HSEsol gives a (11-20)-oriented Mg2CdZnO4 surface (space group P3m1) (8.3 Å thick film) an ionization energy of 6.40 eV.
DFT (PBEsol) predicts that a (10-10)-oriented NiPbF6 surface (space group R-3) (4.5 Å thick film) has an ionization energy of 7.25 eV.
hybrid DFT (HSE06) predicts that a (010)-oriented Y5ScN6 surface (space group C2/m) (15.3 Å thick film) has an ionization energy of 2.91 eV.
PBEsol+D3 predicts that Ga substituting for B in a sheet of BSe (1 in 32) has an ionization energy of 5.63 eV.
hybrid DFT (HSE06) gives a (100)-oriented Ruddlesden-Popper barium orthostannate surface (10.4 Å thick film) an ionization energy of 4.89 eV.
DFT-LDA gives an ultrathin sheet of AsP3 (space group Cm) (4-layer slab) (remark: doubtful) an ionization energy of 5.47 eV.
hybrid DFT (HSE06) predicts that a (10-10)-oriented Na3Ba3As2Bi surface (space group P-62m) (14.2 Å thick film) has an ionization energy of 2.30 eV.
HSEsol gives an ultrathin sheet of Y2GeCl2 an ionization energy of 4.47 eV.
DFT (PBEsol) predicts that a (10-10)-oriented Rb2NaIrBr6 surface (space group P-3m1) (12.7 Å thick film) has an ionization energy of 4.81 eV.
DFT (r2SCAN) predicts that the (100) surface of Cs2CdGeTe4 (space group I-42m) (4.5 Å film) has an ionization energy of 5.18 eV.
HISS predicts that the (110) surface of RbKNaSb (space group F-43m) (8.6 Å film) has an ionization energy of 2.40 eV.
DFT (r2SCAN) gives a (010) film of Pb3Sn2Se5 (about 9 Å thick ({100} on the underlying cubic axes)) an ionization energy of 4.27 eV.